Simulation summary

## freestanding (-111)-oriented monoclinic Hf0.5Zr0.5O2 (P21/c) thin film with a thickness of 6 cation layers, alternating Hf and Zr layers, bare, 1 Be and 1 V_O per 44 Å² cell with Be substituted for Hf, dopants in the second cation layer
r2SCAN+rVV10 results
remark: not checked against measurements; includes a move of the O vacancy to the surface
solution energy per Be from wurtzite-type (B4) BeO, precipitating monoclinic HfO2: 2.577 eV per Be
change in E_vac(dopant side) − E_vac(far side) due to doping: -0.27 eV